First-principles data

* Zr3GeO8 [I-42m], neutral Ge vacancy, Ge-rich: r2SCAN change of net moment 0.0 μB